Simulation summary

clean NiSi(010) surface (indexed in Pnma with b as the shortest axis), Cl atom (in ClSi; bonded to Si) of reacted SiCl2 (split into ClSi (on Ni and Si) and Cl (on Si)), coverage = 0.89/nm2 by r2SCAN on r2SCAN+rVV10 geometries (remark: the thin slab distorts; the surface is metastable, as it has a lower form; other products may be lower) -> Bader effective charge of chlorine in the ground state -0.74 e, Bader charge on core-ionised Cl, counting the hole's positive charge -0.07 e, screening electrons gained by the adsorbate with the core hole (Bader count, which overstates charge transfer) 0.86
adsorbate-free W(110), Cl atom (bonded to 3 W of the surface) of adsorbed atomic Cl, coverage = 0.88/nm2 by r2SCAN on r2SCAN+rVV10 geometries -> Bader effective charge of chlorine in the ground state -0.63 e, Bader charge on core-ionised Cl, counting the hole's positive charge -0.13 e, screening electrons gained by the adsorbate with the core hole (Bader count, which overstates charge transfer) 0.49
Si(100)-(2×1):H,NH2 with one of each on every dimer and all NH2 along the same edge of the row, Cl atom (bonded to Si; Cl-Si 2.08 Å) of intact adsorbed SiH2Cl2, coverage = 0.85/nm2 by r2SCAN on r2SCAN+rVV10 geometries (remark: at best metastable, as a reacted form is lower) -> Bader effective charge of chlorine in the ground state -0.77 e, Bader charge on core-ionised Cl, counting the hole's positive charge 0.01 e, screening electrons gained by the adsorbate with the core hole (Bader count, which overstates charge transfer) 0.14
hydroxylated monoclinic ZrO2(-111) surface (4.5 bridging OH/nm²), Cl atom (bonded to Si, and to Zr of the surface) of intact adsorbed SiMe3Cl, coverage = 0.75/nm2 by r2SCAN on r2SCAN+rVV10 geometries (remark: at best metastable, as a reacted form is lower) -> Bader effective charge of chlorine in the ground state -0.78 e, Bader charge on core-ionised Cl, counting the hole's positive charge -0.02 e, screening electrons gained by the adsorbate with the core hole (Bader count, which overstates charge transfer) 0.09
clean surface of InGaZnO4 in the amorphous phase, Cl atom (bonded to B, and to Ga of the surface) of intact adsorbed BCl3, coverage = 0.86/nm2 by r2SCAN on r2SCAN+rVV10 geometries (remark: one small patch, and a learned potential made the glass; partly dissociated, with a bond stretched by over 18%; at best metastable, as a reacted form is lower) -> Bader effective charge of chlorine in the ground state -0.61 e, Bader charge on core-ionised Cl, counting the hole's positive charge 0.05 e, screening electrons gained by the adsorbate with the core hole (Bader count, which overstates charge transfer) 0.23
bare Ir(111), Cl atom (bonded to Ta, and to Ir of the surface; one of 4 alike) of intact adsorbed TaCl5, coverage 0.98 per nm² by r2SCAN on r2SCAN+rVV10 geometries -> Bader effective charge of chlorine in the ground state -0.46 e, Bader charge on core-ionised Cl, counting the hole's positive charge 0.00 e, screening electrons gained by the adsorbate with the core hole (Bader count, which overstates charge transfer) 0.67, initial-state ΔBE(Cl 2p3/2) range across like atoms (max − min) 0.30 eV
α-cristobalite SiO2(101) surface with 4.9 single silanol groups per nm², Cl atom (in Cl3HTa; bonded to Ta; Cl-Ta 2.35 Å; one of 2 alike) of the adsorbed product of the step O-TaCl4* + SiH4 → O-TaHCl3* + SiH3Cl (earlier: TaCl5 binds at O-H and loses Cl as HCl), coverage = 0.61/nm2 by r2SCAN on r2SCAN+rVV10 geometries (remark: the product may have lower forms) -> Bader effective charge of chlorine in the ground state -0.57 e, Bader charge on core-ionised Cl, counting the hole's positive charge 0.09 e, screening electrons gained by the adsorbate with the core hole (Bader count, which overstates charge transfer) 0.19, initial-state ΔBE(Cl 2p3/2) range across like atoms (max − min) 0.28 eV
bare β-Ga2O3 (010) surface, Cl atom (in ClMoO2; bonded to Mo, and to Ga of the surface) of the adsorbed product of the step MoO2Cl2 → MoO2Cl* + Cl*, coverage = 0.73/nm2 by r2SCAN on r2SCAN+rVV10 geometries (remark: the surface is metastable, as it has a lower form; the product may have lower forms) -> Bader effective charge of chlorine in the ground state -0.56 e, Bader charge on core-ionised Cl, counting the hole's positive charge 0.08 e, screening electrons gained by the adsorbate with the core hole (Bader count, which overstates charge transfer) 0.34
Ru(0001), with a quarter layer of O in hcp hollows (2×2), Cl atom (in Cl4Si2; bonded to Si; one of 2 alike) of reacted Si2Cl6 (split into Cl4Si2 (on O and Ru) and 2 × Cl (on Ru)), coverage 0.99 per nm² by r2SCAN on r2SCAN+rVV10 geometries (remark: other products may be lower) -> Bader effective charge of chlorine in the ground state -0.73 e, Bader charge on core-ionised Cl, counting the hole's positive charge -0.05 e, screening electrons gained by the adsorbate with the core hole (Bader count, which overstates charge transfer) 0.78, initial-state ΔBE(Cl 2p3/2) range across like atoms (max − min) 0.32 eV
bare CoSi2(111), ending in a Si-Co-Si trilayer, Cl atom (bonded to Si of the surface) of reacted ClF3 (split into Cl (on Si) and 3 × F (on Si)), coverage 0.91 per nm² by r2SCAN on r2SCAN+rVV10 geometries (remark: other products may be lower) -> Bader effective charge of chlorine in the ground state -0.74 e, Bader charge on core-ionised Cl, counting the hole's positive charge -0.06 e, screening electrons gained by the adsorbate with the core hole (Bader count, which overstates charge transfer) 0.36
NH2- and NH-covered beta-phase Si3N4(0001) (6.0 and 6.0 per nm², respectively), Cl atom (bonded to Nb; accepting 2 H bonds from N; one of 5 alike) of intact adsorbed NbCl5, coverage = 0.67/nm2 by r2SCAN on r2SCAN+rVV10 geometries -> Bader effective charge of chlorine in the ground state -0.54 e, initial-state ΔBE(Cl 2p3/2) range across like atoms (max − min) 0.21 eV
adsorbate-free Al(111), Cl atom (bonded to Al of the surface) of the adsorbed product of the step MoO2Cl2 → MoO2Cl* + Cl*, coverage = 0.91/nm2 by r2SCAN on r2SCAN+rVV10 geometries (remark: not fully relaxed in its magnetic state; the product may have lower forms) -> Bader effective charge of chlorine in the ground state -0.81 e, Bader charge on core-ionised Cl, counting the hole's positive charge -0.10 e, screening electrons gained by the adsorbate with the core hole (Bader count, which overstates charge transfer) 0.49
bare Co(0001), Cl atom (bonded to Mo, and to 2 Co of the surface; one of 2 alike) of intact adsorbed MoCl5, coverage 1.19 per nm² by r2SCAN on r2SCAN+rVV10 geometries (remark: at best metastable, as a reacted form is lower) -> Bader effective charge of chlorine in the ground state -0.55 e, Bader charge on core-ionised Cl, counting the hole's positive charge -0.04 e, screening electrons gained by the adsorbate with the core hole (Bader count, which overstates charge transfer) 0.64, initial-state ΔBE(Cl 2p3/2) range across like atoms (max − min) 0.06 eV
hydroxylated m-HfO2(-111) slab with 2.3 singly coordinated and 2.3 bridge-bonded OH groups per nm² of surface, Cl atom (bonded to Si, and to Hf of the surface) of intact adsorbed SiMe3Cl, coverage = 0.76/nm2 by r2SCAN on r2SCAN+rVV10 geometries (remark: at best metastable, as a reacted form is lower) -> Bader effective charge of chlorine in the ground state -0.76 e, Bader charge on core-ionised Cl, counting the hole's positive charge -0.02 e, screening electrons gained by the adsorbate with the core hole (Bader count, which overstates charge transfer) 0.11
adsorbate-free Mo(110), Cl atom (in Cl3Ti; bonded to Ti, and to 2 Mo of the surface; Cl-Ti 2.48 Å, Cl-surface Mo 2.61 Å) of the adsorbed product of the step TiCl4 → TiCl3* + Cl*, coverage = 0.89/nm2 by r2SCAN on r2SCAN+rVV10 geometries (remark: the product may have lower forms) -> Bader effective charge of chlorine in the ground state -0.70 e, Bader charge on core-ionised Cl, counting the hole's positive charge -0.14 e, screening electrons gained by the adsorbate with the core hole (Bader count, which overstates charge transfer) 0.59
surface-hydroxylated (0001) α-Al2O3 (areal density of bridging OH = 15.3 nm⁻²), Cl atom (bonded to Zn; accepting an H bond from O; one of 2 alike) of intact adsorbed ZnCl2, coverage = 0.73/nm2 by r2SCAN on r2SCAN+rVV10 geometries -> Bader effective charge of chlorine in the ground state -0.66 e, Bader charge on core-ionised Cl, counting the hole's positive charge 0.08 e, screening electrons gained by the adsorbate with the core hole (Bader count, which overstates charge transfer) 0.15